DFT results

Ca2MnTiO6 in No. 14 was studied in r2SCAN+U, where its magnitude of the Mn quadrupole coupling constant equals 2.31 MHz, its highest-frequency Mn NQR line equals 0.686 MHz, its EFG tensor eigenvalue Vzz for Ti equals -0.44 ×10²¹ V/m², its EFG asymmetry (Ti) equals 0.39, its magnitude of the Ti quadrupole coupling constant equals 2.65 MHz and its highest-frequency Ti NQR line equals 0.558 MHz.
RuBiAsO in No. 129 was studied in DFT (r2SCAN), where its magnitude of the Bi quadrupole coupling constant equals 100 MHz, its highest-frequency Bi NQR line equals 16.7 MHz, its EFG tensor eigenvalue Vzz for As equals -5.10 ×10²¹ V/m², its EFG asymmetry (As) equals 0.00, its magnitude of the As quadrupole coupling constant equals 38.4 MHz and its highest-frequency As NQR line equals 19.2 MHz.
HfZrRh2 in No. 63 was studied in DFT (r2SCAN), where its magnitude of the Zr quadrupole coupling constant equals 8.19 MHz and its highest-frequency Zr NQR line equals 2.24 MHz.
Within DFT (r2SCAN), Sc2TiAl9 in No. 123 is found to have a magnitude of the Ti quadrupole coupling constant of 5.46 MHz and a highest-frequency Ti NQR line of 1.17 MHz.